Calculations on a Ga atom (bonded to 4 O; 3.44 Å from the defect) (the lower in coupling of 2 such) at an O vacancy with one H 2.2 Å away (charge -1; as H on metal; the missing O was bonded to 3 Ga; the metals nearest to the vacant site are Ga at 1.5 Å, Ga at 1.6 Å, Ga at 2.2 Å, In at 3.2 Å and Ga at 3.4 Å) in In-Ga-O in the amorphous phase (In:Ga at. ratio 1:5) with r2SCAN meta-GGA (remark: such values missed their lab check; a learned potential made the glass; metals trap two of the electrons, and in HSE06 such forms are almost never as stable as charge +1; the sign means little, as η is near 1) yield a C_Q(⁷¹Ga) of -8.6 MHz and a quadrupolar asymmetry parameter η_Q of 0.98.